- N occupying the oxygen site in underdense a-InGaZnO4 (ρ = 5.53 g cm⁻³), O site with d(O–Ga) = 1.88 Å and d(O–Zn) = 1.96, 2.03, 2.12 Å in the defect-free cell: HSE06 (relaxed in HSE06) (remark: a learned potential made the glass; not checked against measurements, and a related check on crystals missed; one site in one model; includes a lasting rearrangement of the glass) effective two-electron correlation energy (U_eff) -0.83 eV
- InAl7N8 (Cm), interstitial P, an ordered alloy: HSE06 (remark: a lower state may be missing; the host's gap may be too narrow; this method missed its lab check) (3+/+) transition level above the valence band 1.98 eV, (3+/+) transition level below the conduction band 2.57 eV, (+/0) donor level above the valence band 2.09 eV, (+/0) donor level below the conduction band 2.46 eV, (0/-) acceptor level above the valence band 3.14 eV, (0/-) acceptor level below the conduction band 1.41 eV
- gaseous ZrMe3, name: trimethylzirconium: PBE0-D3(BJ)//ωB97X-D3(BJ) (remark: not checked against measurements) IP_vert 6.48 eV, IP_ad 6.27 eV, VEA 0.27 eV, adiabatic electron affinity (AEA) 0.38 eV, vertical photodetachment energy of the anion 0.39 eV
- bare Mo(110), reaction Mo(PhEt)2 → C16H19Mo* + H* (by C-H scission; Mo(PhEt)2 = bis(ethylbenzene)molybdenum) at a full inhibitor layer of (dimethylamino)trimethylsilane (bound by SiMe3(NMe2) → SiC5H14N* + ½ H2; 2.0 per nm²), less one molecule per cell,, 1.54 nm² cell: optB88-vdW//r2SCAN+rVV10 (remark: not checked against measurements; a structure isn't fully relaxed) transition-state energy relative to the separated reactants -2.70 eV, shift of the transition-state energy by the inhibitor, inhibited less uninhibited surface, each at its best site 0.16 eV, ΔE, separated reactants → adsorbed products -3.12 eV
- ordered Hf0.5Zr0.5O2 (No. 7), N in an interstitial position (N_i), polar orthorhombic phase, Hf and Zr in alternate (001) planes, charge +2, spin 1/2, about C1 symmetry, nucleus: Hf with 7 O at 1.97 to 2.27 Å and 1 N at 2.37 Å, 2.37 Å from the atom with the most spin: PBEsol on HSE06 geometries site spin magnetisation (Voronoi-cell integration) 0.024 electrons
- gas-phase reaction NbBr → Nb + Br: PBE0-D3(BJ) (remark: not checked against measurements; spin-orbit coupling is treated only roughly) BDE_298 368.5 kJ mol⁻¹, entropy of reaction, ΔS_rxn (T = 298 K, P = 1 bar) 91 J/(mol K)
- alpha-quartz silicon(IV) oxide (No. 154), Se atom occupying an O lattice site (Se_O), charge 0, atom: O with 2 Si at 1.61 to 1.63 Å, 3.3 Å from the defect: PBEsol ΔSCF on r2SCAN geometries (remark: such values missed their lab check) change in oxygen 1s binding energy from its perfect-crystal value 0.01 eV
- dissociation of adsorbed Co(PF3)2 to adsorbed Co(PF3) and PF3 on CoSi2(111): non-spin-polarized r2SCAN+rVV10//rev-vdW-DF2 (remark: the same calculation in rev-vdW-DF2 missed its lab check; these minima needn't be the lowest) forward Eb with the local minimum just ahead of the TS on the path as initial state 0.880 eV, ETS − E(local minimum just after the TS) 0.279 eV
- hydrogenated a-C containing 36 atom % H (C96H54 supercell), one Xe atom, one simulation cell's bottleneck, ring of 21 C atoms, centered 1.62 Å from the closest atom of the pristine glass, closest contact Xe···H = 2.14 Å: PBE0-D3(BJ) on r2SCAN+rVV10 geometries (remark: not checked against measurements; the glass is a bond-switching model) overall permeation barrier along the optimal minimum-energy path (MEP) through the glass, referenced to the isolated gas species 4.03 eV, diffusion barrier (highest point on the lowest-barrier path through the glass, relative to the lowest-energy site) 2.98 eV
- reaction RuO4* → RuO3* + O* on Al-terminated RuAl(100) precovered with 2.8 CH3CH(CH2)CH3 per nm², 1.07 nm² surface supercell: harmonic transition-state theory on RPBE//rev-vdW-DF2 (remark: the surface itself rearranges; the layer rearranges into a higher form than its reference, and a lower one may exist; the barrier may be too high, as the path starts above the reactants' lowest state; no saddle, and the path may rise further; may be too fast, as any rise to the separated fragments isn't counted) base-10 logarithm of the forward reaction rate constant in s⁻¹ at 200 °C 4.6, base-10 logarithm of the forward reaction rate constant in s⁻¹ at 300 °C 6.1, base-10 logarithm of the forward reaction rate constant in s⁻¹ at 400 °C 7.2
- crystalline LiF (Fm-3m), etch reaction LiF(s) + HCl(g) → LiCl(g) + HF(g): r2SCAN+rVV10 energy of the overall reaction per atom removed 2.63 eV
- antipolar Pbca HfO2 co-doped with 3.12% Y on the cation sublattice and 1.56% F on the anion sublattice, fully relaxed, single Hf31YO63F SQS: r2SCAN+rVV10 (remark: not checked against measurements) minimum pseudocubic lattice parameter 5.002 Å, intermediate pseudo-cubic cell parameter 5.061 Å, max(apc, bpc, cpc) 5.227 Å
- surface reaction CH3C(N)NC_ads → CH3CN_ads + CN_ads over Ir(111): r2SCAN+rVV10//rev-vdW-DF2 (remark: the same calculation in rev-vdW-DF2 missed its lab check) reaction barrier measured from the adsorbed reactant 0.95 eV
- gas-phase dissociative electron attachment e⁻ + SiH3(vinyl) → SiH2(vinyl)⁻ + H: ωB97M-V//ωB97X-D3(BJ) (remark: not checked against measurements) thermochemical threshold at 0 K 2.49 eV
- amorphous indium-gallium oxide (1:1 In:Ga), O atom (bonded to 2 In and 1 Ga; 3.12 Å from the defect) at interstitial H (charge -1; as H on metal; nearest metals Ga at 1.7 Å, In at 2.0 Å, Ga at 3.3 Å, In at 3.3 Å and In at 3.4 Å): LAK on r2SCAN geometries (remark: such values missed their lab check; a learned potential made the glass; usually not the lowest form at this charge) C_Q(¹⁷O) -5.08 MHz
- clean C54-TiSi2(001), N atom (bonded to 2 Si and 3 Ti of the surface) of reacted NF3 (split into N (on Si and Ti), F (on Si) and 2 × F (on Ti)), adsorbed at a surface density of 0.64 × 10¹⁴ per cm²: RPBE ΔSCF on r2SCAN+rVV10 geometries (remark: not checked against measurements; the thin slab distorts; the surface is metastable, as it has a lower form; other products may be lower) N 1s chemical shift from nitrogen bonded to 3 F in the free NF3 molecule, vacuum-referenced by adding the adsorbate-free surface's work function -12.76 eV
- polar orthorhombic (Pca21) HfO2 with Ti on 18.8% of the cation sites, stress-free, one quasi-random Hf26Ti6O64 cell, uniform polarization reversal with oxygen crossing the cation planes, through Pbcm: HSE06 on r2SCAN+rVV10 geometries calculated bandgap energy (at the transition state) 4.46 eV
- amorphous In-Ga-Zn-O (In:Ga:Zn = 2:1:2), O atom (bonded to 1 In, 1 Ga and 1 Zn; 3.59 Å from the defect) at interstitial H (charge +1; as a hydroxyl; nearest metals In at 2.5 Å, In at 2.7 Å, In at 2.8 Å, Zn at 2.8 Å and In at 2.9 Å): r2SCAN (remark: such values missed their lab check; a learned potential made the glass; includes a lasting rearrangement of the glass) C_Q(¹⁷O) 4.78 MHz, asymmetry parameter η of the electric field gradient tensor 0.43
- TiCl4 on bare Ge(111)-(2×2) featuring adatoms and rest atoms, adsorbed without dissociation, 0.60/nm²: ωB97M-V//r2SCAN+rVV10 (remark: the same calculation in r2SCAN+rVV10 missed its lab check; at best metastable, as a reacted form is lower in r2SCAN+rVV10) Ead (negative values indicate attraction to the surface) -0.96 eV
- amorphous HfO2 surface bearing 6.7 OH groups per nm², C6H6 adsorbed, 1.19 nm² surface unit cell: r2SCAN+rVV10 (remark: not checked against measurements; one patch of a glass that a learned potential made) molecular adsorption energy (negative if bound) -0.73 eV
- Sc + Lu system (two neutral atoms in free space), spin treatment: unrestricted, state: lowest found: scalar-relativistic ωB97M-V (remark: unlike r2SCAN's) excess of α over β electrons at an interatomic distance of 1.6 Å 0.00, excess of α over β electrons at an interatomic distance of 1.8 Å 0.00, excess of α over β electrons at an interatomic distance of 2 Å 0.00, excess of α over β electrons at an interatomic distance of 2.2 Å 2
- aqueous cleavage of the Sn-O bond of Sn(CH3)(OH)2-OSn(OH)2CH3 (a cluster model of a tin-oxo resist) by acid hydrolysis with H3O⁺, extra explicit H2O: 3, etchant: 1 mol/L, reaction type: hydrolysis: ωB97M-V/SMD//B3LYP-D4 (remark: this method missed its lab check; no saddle was found, so a constrained structure stands in for it; includes the metal's uptake of water; the metal may hold too few waters; forms with a further bridge, which can be much lower, were left out) relative Gibbs free energy of the Sn–O cleavage TS at 25 °C (separated reactants = 0) -11.6 kJ mol⁻¹
- amorphous Ta2O5 surface bearing 4.7 OH groups per nm², H2 adsorbed on a full inhibitor layer of trimethoxy(propyl)silane (bound by Si(nPr)(OMe)3 + H* → SiC5H13O2* + CH4O; 1.6 per nm²), 1.27 nm² surface unit cell: ωB97M-V//r2SCAN+rVV10 (remark: r2SCAN+rVV10 missed its lab check on layers' densities and losses; one patch of a glass that a learned potential made; the slab has a lower form) molecular adsorption energy (negative if bound) -0.08 eV
- uncharged 180° domain wall in an NbOI2-type monolayer of NbOBr2, at +4% strain along the metal-oxygen chain axis with the other axis held, started within a pair of chains, two walls per 2 cells: LDA (remark: not checked against measurements; the wall may be at a saddle, and functionals differ widely) wall line energy γDW (negative values indicate a preference for stripes) 1.74 meV/Å, ratio of the peak polar displacement between domain walls to that of the monodomain layer 0.98